{"formula": "TiVSi2", "sg": "Pmmm", "xc": "PW91", "average DOS within approximately ±0.2 eV of the Fermi level [states/eV per atom]": 0.724, "⟨v_F⟩ [10⁵ m/s]": 3.680}
{"formula": "Hf2ZrS5Se", "sg": "P3m1", "case": "+1.5% biaxial strain in the (0001) plane, other dimensions held", "xc": "r2SCAN+D3(BJ)", "hole eff. mass (directional harmonic avg.) [m_e]": 0.348, "strain energy per atom [meV/atom]": 5.190, "mean biaxial stress (tension positive) [GPa]": 2.473}
{"formula": "Ba2TiNbO6", "sg": "P4/mmm", "case": "-1% biaxial strain in the (001) plane", "xc": "PET-OMat-S (machine-learned potential)", "strain energy per atom [meV/atom]": 2.948, "mean biaxial stress (tension positive) [GPa]": -3.462}
{"formula": "Ti2N2O", "sg": "Cmc21", "case": "-3% uniaxial strain along [001]", "xc": "PBE", "V/N [Å^3/atom]": 16.5}
{"formula": "MnCoCl2Br2", "sg": "C2/m", "xc": "LDA", "remark": "not the ground state", "max. atomic spin moment m_s [μB]": 4.196}
{"formula": "Au3Ag4In5", "sg": "Cm", "case": "-2.25% biaxial strain in the (010) plane", "xc": "PBE", "average DOS within approximately ±0.4 eV of the Fermi level [states/eV per atom]": 0.291}
{"formula": "cubic Heusler Mn3Ge", "sg": "Fm-3m", "xc": "PBEsol", "remark": "doubtful", "ΔE_f [eV atom⁻¹]": -0.17}
{"formula": "Cu5NiSn2", "sg": "Pm", "case": "+0.8% uniaxial strain along [001]", "xc": "PBEsol", "average DOS within approximately ±0.2 eV of the Fermi level [states/eV per atom]": 0.346, "strain energy per atom [meV/atom]": 0.340, "σ_uniaxial (tensile > 0) [GPa]": 1.004}
{"formula": "SiGe", "sg": "P3m1", "xc": "LDA", "Debye characteristic temperature from elastic data [K]": 437.2}
{"formula": "Mg2AsBr", "sg": "R-3m", "case": "-0.5% biaxial strain in the (10-10) plane", "xc": "PET-OMAD-S (machine-learned potential)", "V/N [Å^3/atom]": 22.3}
{"formula": "ScInO3", "sg": "R32", "xc": "PBEsol", "unit-cell parameter a [Å]": 5.399, "cell length c [Å]": 14.45, "calculated density [g cm⁻³]": 5.674, "average nearest-neighbor distance ⟨d_NN⟩ [Å]": 2.093, "minimum distance from Sc to its nearest neighbors [Å]": 2.066, "longest Sc–X distance (X = first-shell neighbor) [Å]": 2.183}
{"formula": "Pt2Pd3Ge2Sn3", "sg": "P3m1", "case": "at 2 GPa", "xc": "MACE-MPA-0 (machine-learned potential)", "V/N [Å^3/atom]": 20.3}
{"formula": "Ca2ZrTiO6", "sg": "Pmm2", "xc": "PBE", "ΔE_f [eV atom⁻¹]": -3.16}
{"formula": "CoCuSi4", "sg": "R-3m", "case": "+3% biaxial strain in the (0001) plane", "xc": "BLYP", "theoretical bandgap [eV]": 0.00}
{"formula": "delafossite AgTaN2", "sg": "R-3m", "xc": "PBE", "electron effective mass m* [m_e]": 0.35}
{"formula": "PtNiSi", "sg": "F-43m", "case": "at 10 GPa", "xc": "WC", "average DOS within approximately ±0.2 eV of the Fermi level [states/eV per atom]": 0.562, "⟨v_F⟩ [10⁵ m/s]": 7.087}
{"formula": "Cd2SeTe", "sg": "P-4m2", "xc": "BLYP", "transverse wave speed c_T in a polycrystalline solid [km s⁻¹]": 1.628, "Debye characteristic temperature from elastic data [K]": 166.2}
{"formula": "GaB2N2P", "sg": "P3m1", "case": "at 5 GPa", "xc": "TASK", "hole eff. mass (directional harmonic avg.) [m_e]": 0.320}
{"formula": "Sn5Ge7", "sg": "P3", "xc": "GFN1-xTB (tight binding)", "V/N [Å^3/atom]": 27.4}
{"formula": "Sr5Re5Si6", "sg": "Cm", "xc": "PBEsol", "V/N [Å^3/atom]": 23.7}
{"formula": "BiTeCl", "case": "sheet, -0.8% uniaxial strain along a shortest lattice vector", "xc": "PBE", "remark": "doubtful", "VBM depth below vacuum [eV]": 5.76}
{"formula": "WSnS3Se", "sg": "P3m1", "xc": "PBE+D3(BJ)", "calculated density [g cm⁻³]": 6.560, "average nearest-neighbor distance ⟨d_NN⟩ [Å]": 2.525, "unit-cell parameter a [Å]": 3.398, "cell length c [Å]": 12.09, "mean bond length between the Sn site and its 6 nearest neighbours [Å]": 2.558}
{"formula": "MgAl2O4", "sg": "Imma", "xc": "PBEsol", "structural energy difference relative to the R3m form [meV/atom]": -3.31}
{"formula": "K2TaNbO6", "sg": "P4/mmm", "case": "+2.4% shear strain between [100] and [001]", "xc": "PBEsol", "average nearest-neighbor distance ⟨d_NN⟩ [Å]": 2.150, "minimum distance from Ta to its nearest neighbors [Å]": 1.994, "longest Ta–X distance (X = first-shell neighbor) [Å]": 1.997}